First-principles data

When FeMnNi5Pt (space group P4/mmm) (-3% isotropic strain within the (100) plane) is calculated with optB88-vdW, the density of electronic states g(E) within roughly 0.2 eV on either side of the Fermi level is 0.828 states/eV per atom, the spin polarization P close to the Fermi level is -28.47 % and the max. atomic spin moment ms is 3.095 Bohr magnetons.

When MoS2Se2W (space group Pm) is calculated with r²SCAN (remark: doubtful), the average electron effective mass is 0.56 m0.